| compound | system | theory | remark | log10 of the back-reaction rate constant in s⁻¹ at 250 °C | log10 of the reaction probability per surface collision at 250 °C |
|---|---|---|---|---|---|
| bare W(110) | reaction Mo(NMe2)4 → C8H23MoN4* + H* (by C-H scission; Mo(NMe2)4 = tetrakis(dimethylamido)molybdenum) at a full inhibitor layer of acetylacetone (enol) (bound by Hacac → C5H7O2* + ½ H2; 2.7 per nm²), less one molecule per cell,, 1.48 nm² cell, gas at 10 Pa | transition-state theory on optB88-vdW//r²SCAN+rVV10 | not checked against measurements; an unconfirmed saddle; with estimated vibrations | 2.4 | -4.8 |